We ran HSE06 on orthorhombic Ca2PtO4 (No. 55) and found that its computed band gap is 2.81 eV. We ran r²SCAN on orthorhombic Ag14AuBi (No. 38) and found that its computed band gap is 0.00 eV. When tetragonal LaCo2C2 (No. 139) is calculated with r²SCAN, the computed band gap is 0.00 eV. When zinc-blende InN is calculated with GW (G0W0@HSE06), the computed band gap is 0.61 eV. In the lab, it shows a band gap of 0.61 eV (zincblende, direct).